Calculated properties

Calculations on beryllium telluride (BeTe) [F-43m] (under [111] uniaxial tensile stress) with r2SCAN meta-GGA yield an interatomic distance of the most elongated Be-Te neighbor pair at 12.5% strain in tension of 2.773 angstrom and an interatomic distance of the most elongated Be-Te neighbor pair at 15% strain in tension of 2.885 angstrom.